According to r²SCAN on r²SCAN+rVV10 geometries, reacted ClF3 (split into Cl (on Ru) and 3 × F (on Ru)) on bare Ru(0001) slab (coverage 0.99 per nm²) (remark: other products may be lower) has a work function (WF) of the surface with the adsorbed species of 5.39 eV.